Computed values

When Pb2CrGaO5 (space group Ima2) is calculated with PBE+U, the maximum atom-resolved spin moment is 2.940 μB.
We ran DFT (PBE) on ordered Al1.5Ga0.5S3 (space group R3) (ε_[0001] = +0.75%, uniaxial) and found that its computed bandgap is 1.8 eV.